Calculated properties

r2SCAN+rVV10 run on perovskite superlattice with SrTiO3 and SrHfO3 layered parallel to the (111) plane, 1 + 1 cation planes per period, cell relaxed to zero stress, P21/c (remark: not checked against measurements) finished: ⟨Sr–X⟩ bond length = 2.734 angstrom, shortest Sr–ligand distance = 2.544 angstrom, effective number of nearest neighbors around Sr = 10.0, largest strontium shift from the ideal position = 0.07 angstrom, ⟨Hf–X⟩ bond length = 2.066 angstrom, shortest Hf–ligand distance = 2.066 angstrom
r2SCAN+rVV10 run on Ruddlesden–Popper (RP) compound Sr5Ti4O13, (001) film at +1% biaxial strain, space group Cmc21 (remark: not checked against measurements; its symmetry isn't settled) finished: ⟨Sr–X⟩ bond length = 2.722 angstrom, shortest Sr–ligand distance = 2.467 angstrom, effective number of nearest neighbors around Sr = 10.6, largest strontium shift from the ideal position = 0.07 angstrom, ⟨Ti–X⟩ bond length = 1.954 angstrom, shortest Ti–ligand distance = 1.902 angstrom
r2SCAN+rVV10 run on perovskite SrTiO3:Y,Al (4 Y_Sr + 4 Al_Ti per 8 f.u.), single SQS, zero stress, space group P1 (remark: not checked against measurements) finished: ⟨Sr–X⟩ bond length = 2.624 angstrom, shortest Sr–ligand distance = 2.419 angstrom, effective number of nearest neighbors around Sr = 9.7, largest strontium shift from the ideal position = 0.15 angstrom, ⟨Y–X⟩ bond length = 2.440 angstrom, shortest Y–ligand distance = 2.316 angstrom
r2SCAN+rVV10 run on Ruddlesden–Popper (RP) compound Sr3Hf2O7, (001) film at +2% biaxial strain, space group Cmc21 (remark: not checked against measurements) finished: ⟨Sr–X⟩ bond length = 2.657 angstrom, shortest Sr–ligand distance = 2.409 angstrom, effective number of nearest neighbors around Sr = 7.1, largest strontium shift from the ideal position = 0.18 angstrom, ⟨Hf–X⟩ bond length = 2.090 angstrom, shortest Hf–ligand distance = 2.056 angstrom
r2SCAN+rVV10 run on perovskite-type SrTiO3 co-doped on the Ti sublattice with 1 Sc and 1 Ta per 8 formula units, lowest in energy of the arrangements tried, cell shape and volume relaxed, space group P1 (remark: not checked against measurements; functionals give different space groups) finished: ⟨Sr–X⟩ bond length = 2.730 angstrom, shortest Sr–ligand distance = 2.509 angstrom, effective number of nearest neighbors around Sr = 10.8, largest strontium shift from the ideal position = 0.14 angstrom, ⟨Ti–X⟩ bond length = 1.951 angstrom, shortest Ti–ligand distance = 1.853 angstrom
r2SCAN+rVV10 run on perovskite SrTiO3:Sc,F (1 Sc_Ti + 1 F_O per 8 f.u.), lowest-energy configuration found, relaxed to zero stress, space group Cm (remark: not checked against measurements) finished: ⟨Sr–X⟩ bond length = 2.728 angstrom, shortest Sr–ligand distance = 2.495 angstrom, effective number of nearest neighbors around Sr = 10.9, largest strontium shift from the ideal position = 0.14 angstrom, ⟨Ti–X⟩ bond length = 1.948 angstrom, shortest Ti–ligand distance = 1.791 angstrom
r2SCAN+rVV10 run on perovskite superlattice with SrTiO3 and LaAlO3 layered parallel to the (001) plane, 2 + 2 cation planes per period, cell relaxed to zero stress, P4bm (remark: not checked against measurements) finished: ⟨Sr–X⟩ bond length = 2.704 angstrom, shortest Sr–ligand distance = 2.561 angstrom, effective number of nearest neighbors around Sr = 11.1, largest strontium shift from the ideal position = 0.19 angstrom, ⟨La–X⟩ bond length = 2.655 angstrom, shortest La–ligand distance = 2.510 angstrom
r2SCAN+rVV10 run on Sn-substituted Ruddlesden-Popper Sr2TiO4 (2 Sn on Ti sites per 4 f.u.), lowest arrangement found, stress-free, space group Cmmm (remark: not checked against measurements; its symmetry isn't settled) finished: ⟨Sr–X⟩ bond length = 2.686 angstrom, shortest Sr–ligand distance = 2.408 angstrom, effective number of nearest neighbors around Sr = 8.4, largest strontium shift from the ideal position = 0.06 angstrom, ⟨Sn–X⟩ bond length = 2.036 angstrom, shortest Sn–ligand distance = 2.025 angstrom